Q: What does rev-vdW-DF2 give for subsurface interstitial Cl under the Al-terminated Al3Ti(110) surface (1.4 Cl atoms/nm², most stable site 2.15 to 5 Å deep) (remark: metastable, as a structure with a displaced host atom lies over 1 eV lower)?
A: The height of Cl above the clean surface's top atoms is -5.18 Å, the distance from Cl to the nearest Al is 2.11 Å, the distance from Cl to the nearest Ti is 2.28 Å and the Bader charge of Cl is -1.43 e.